1. Ba₂HgP₂ [I4/mmm]: HSE06 enthalpy of formation -0.9 eV/atom
2. Sc3GaAlN5 [I4mm]: DD-r2SCANH calculated band gap E_g 1.5 eV
3. ScCu₂GaO₄ [P3̄m1], 4 GPa: r2SCAN calculated E_g (direct) 2.163 eV
4. ordered Sn₀.₁₂₅Si₀.₈₇₅ [I4̄2m], -2% (001) biaxial strain: HSE06 calculated E_g (direct) 1.246 eV
5. SrAgZn [Imm2]: r2SCAN calculated band gap E_g 0.0 eV
6. InGa3PSb3 [P3m1], +2% uniaxial strain along [0001], other dimensions held: GAM calculated band gap E_g 0.0 eV
7. NiInGe [F4̄3m]: optPBE-vdW bulk modulus B 83 GPa
8. Mo₂RuNi [P4/mmm]: PBEsol electronic density of states near the Fermi level (within about 0.2 eV) 0.643 states/eV per atom, average electron speed at the Fermi level 4.959 10⁵ m/s, G_H 130.4 GPa, E_VRH 339.7 GPa, C11 378.8 GPa, C12 264.1 GPa
9. GeSbS3 [R3m]: HSE06 calculated band gap E_g 0.0 eV
10. MgSc3Ru2 [P4/mmm]: vdW-DF2 volume 20 Å3/atom
11. Ti₂Al₂CN [Imm2]: MACE-MPA-0 (machine-learned potential) bulk modulus B 167 GPa
12. Y₂PtAl [Amm2]: PET-MAD-S 1.6 (machine-learned potential) G_H 22.25 GPa, E_VRH 60.73 GPa, Poisson's ratio (Hill) 0.365, polycrystalline longitudinal sound velocity 3.874 km s⁻¹, polycrystalline shear wave velocity 1.788 km s⁻¹, Debye characteristic temperature from elastic data 208.3 K
13. Cu₄Si [I4/m], +2.25% axial strain in the [001] direction: optB88-vdW volume 12 Å3/atom
14. Ag2ZnSnS4 [I-42m], +1.5% biaxial strain in the (001) plane: r2SCAN calculated E_g (direct) 0.618 eV
15. Cu₃ScIn₂O₆ [C2/m]: r2SCAN bulk modulus B 141 GPa
16. ordered In₀.₅Ga₀.₅Se [Pmn2₁]: PBEsol unit cell dimension a 3.962 Å, b 4.556 Å, lattice parameter c 10.56 Å, theoretical density 5.969 g/cc, average nearest-neighbor distance ⟨d_NN⟩ 2.517 Å
17. V6SiAs [Pm-3]: LDA calculated band gap E_g 0.0 eV
18. hcp silver, +2.25% shear deformation between [0001] and [112̄0]: EAM (force field) (remark: without LO-TO splitting) highest optical phonon frequency at Γ 172 cm^-1
19. ordered Si₀.₇₅Ge₀.₂₅O₂ [Cc]: PBEsol+D3(BJ) (remark: doubtful: it includes the strain energy of another functional's geometry) E_mix (ref. SiO₂ and GeO₂, both C2/c) 11.02 meV per atom
20. NaGaSe₂O₈ [C2/m]: LDA volume 12 Å3/atom
21. Si4C3Ge [I-42m], +0.5% uniaxial strain along [110]: HSE06 calculated band gap E_g 0.8 eV
22. YPdP [P63/mmc]: vdW-DF3-opt2 volume 19 Å3/atom
23. ordered Nb₀.₅Ta₀.₅B [Pmc2₁]: HSE06 volume 11 Å3/atom
24. Sc₂AlHg [Fm3̄m]: HSE06 lowest q = 0 optical phonon frequency ν_opt (minus sign if imaginary) 114.3 cm^-1